HSE06 hybrid DFT gives AgCsTe (C2/m, no. 12) (carriers: both) a min[E_VB1(k) − E_VB2(k)] for the top two valence bands near the VBM (HSE06) of 0.35 eV and a larger of the average electron and hole effective masses in HSE06 of 0.52 mₑ.

HSE06 hybrid DFT predicts that CuNiO2 (Cmmm, no. 65) (carriers: holes) (remark: without spin-orbit coupling) has a min[E_VB1(k) − E_VB2(k)] for the top two valence bands near the VBM (HSE06) of 1.37 eV.